Calculated properties

## B20 PtAl (P213), uniaxial strain ∥ [111]: +1.2%
DFT (PBEsol) results
near-Fermi-level density of states (DOS, window half-width ≈ 0.2 eV): 0.204 states/eV per atom
total energy per atom referenced to zero strain: 1.330 meV per atom
uniaxial stress (tension positive): 2.424 GPa

## VNbMoP3 (R3), +0.8% (0001) biaxial strain
DFT (PBEsol) results
remark: without LO-TO splitting
highest-frequency Γ mode without LO–TO splitting: 417 1/cm

## TiPdNiAu (I-4m2)
DFT-LDA results
near-Fermi-level density of states (DOS, window half-width ≈ 0.2 eV): 0.413 states/eV per atom
average band velocity magnitude at EF: 4.310 10⁵ m/s

## CaCd2ZnSe4 (R3m), at 1 GPa
MS0 results
volume per atom: 28.4 A^3/atom